Compound & Symmetry & System & Method & Result \\
\hline
hexagonal cesium silver gold telluride (Cs$_{2}$AgAuTe$_{2}$) & P$\bar{6}$m2 & substitutional barium on the cesium site ($\mathrm{Ba_{Cs}}$), sublattice concentration 1/8 & N12 & theoretical electronic gap between occupied and empty levels 0.000 eV \\
monoclinic KN$_{2}$O$_{2}$SF$_{5}$ & P2$_{1}$/m & substitutional phosphorus on the sulfur site ($\mathrm{P_{S}}$), sublattice concentration 1/4 & DD-r²SCANH & theoretical electronic gap between occupied and empty levels 5.691 eV; total spin magnetic moment of the cell 1 Bohr magnetons; maximum local spin moment 0.470 Bohr magnetons \\
CdSnO2 & P1 & neutral Sn vacancy (site 1 of 3), 24-atom cell & DD-r²SCANH & theoretical electronic gap between occupied and empty levels 0.000 eV \\
Cu2 Ge1 S2 Se2 Zn1 & Fmm2 & neutral sulfur vacancy (V_S), periodic cell with 32 atoms & DFT-PBEsol & theoretical electronic gap between occupied and empty levels 0.130 eV \\
Pb2CdSnTe4 & R3m & neutral Pb-on-Te antisite (next to 3 Pb and 3 Sn), 32-atom cell & HISS+SOC & theoretical electronic gap between occupied and empty levels 0.159 eV \\
trigonal Si$_{6}$Ge$_{5}$S & P3m1 & two solute atoms far from each other & AM05 & theoretical electronic gap between occupied and empty levels 0.000 eV \\
monoclinic GaAl$_{7}$N$_{7}$As & Pm & substitutional indium on the aluminum site ($\mathrm{In_{Al}}$) (site 1 of 7), sublattice concentration 1/14 & DFT-PBEsol & theoretical electronic gap between occupied and empty levels 0.000 eV \\
In5P2Sb3 & Cm & neutral Sb-on-In antisite (site 3 of 5), 40-atom cell & DFT-PBEsol & theoretical electronic gap between occupied and empty levels 0.000 eV \\